First-principles data

crystal, symmetry, system, method, remark, transition level above the valence band top at a hydrostatic volume change of +1.5% (0/-1) [eV], transition level above the valence band top at +2% biaxial strain in the (001) plane in the most favourable orientation (0/-1) [eV]
zinc-blende GaAs, F-43m, "osmium replacing gallium (Os(Ga)), lowest-energy structure taken separately for each charge", HSE06, the spin is unsure; a charge isn't stable at this strain, 1.200, 1.002